DFT results

A nitrogen atom occupying an oxygen lattice site adjacent to an interstitial hydrogen atom (N_O–Hᵢ) in A-type La₂O₃ (charge +1, spin 1/2, on the O site with 6 La at a mean 2.73 Å, about C1 symmetry, nucleus: La with 6 O at 2.31 to 2.79 Å and 1 N at 2.80 Å, 2.8 Å from the atom with the most spin) was studied in HSE06 (remark: this charge is never the stable one; the isotropic part lacks core polarization), where its smallest-magnitude principal value of the HFC tensor A(¹³⁹La) equals -5.95 MHz, its intermediate-magnitude principal value of the HFC tensor A(¹³⁹La) equals -6.61 MHz and its largest-magnitude principal value of the ¹³⁹La hyperfine tensor equals 32.0 MHz. A lanthanum atom occupying an aluminum lattice site adjacent to the oxygen self-interstitial (La_Al–Oᵢ) in α-Al₂O₃ (charge -1, spin 1/2, about C1 symmetry, nucleus: La with 10 O at 2.16 to 2.97 Å, part of the defect, 2.44 Å from the atom with the most spin) was studied in HSE06 (remark: this charge is never the stable one; the isotropic part lacks core polarization), where its smallest-magnitude principal value of the HFC tensor A(¹³⁹La) equals 5.73 MHz, its intermediate-magnitude principal value of the HFC tensor A(¹³⁹La) equals -6.48 MHz and its largest-magnitude principal value of the ¹³⁹La hyperfine tensor equals -6.91 MHz. A lanthanum atom occupying a hafnium lattice site adjacent to a tantalum atom occupying a hafnium lattice site (La_Hf–Ta_Hf) in m-HfO₂ (charge -1, spin 1/2, about C1 symmetry, nucleus: La with 7 O at 2.25 to 2.45 Å, part of the defect, 3.35 Å from the atom with the most spin) was studied in HSE06 (remark: hardly checked against measurements for such a metal; the isotropic part lacks core polarization), where its smallest-magnitude principal value of the HFC tensor A(¹³⁹La) equals -0.08 MHz, its intermediate-magnitude principal value of the HFC tensor A(¹³⁹La) equals 0.27 MHz and its largest-magnitude principal value of the ¹³⁹La hyperfine tensor equals 1.58 MHz.